Simulation summary

formula; system; method; remark; core-level Zr 3d5/2 binding energy (from the vacuum level of the adsorbate-free surface, calibrated to one measured line) [eV]
bare Si(100), with buckled dimers (p(2×2)); Zr atom (bonded to 4 N, and to 2 Si of the surface) of intact adsorbed Zr(NEtMe)4, coverage 0.42 per nm²; PBEsol ΔSCF on r²SCAN+rVV10 geometries; "its lab check passed, but had no case like this; partly dissociated, with a bond stretched by over 18%; its calibration, in a metal, may not carry over; less sure, as electrons probably drifted into a level that the hole pulls down; less sure for a transition metal in a compound"; 185.53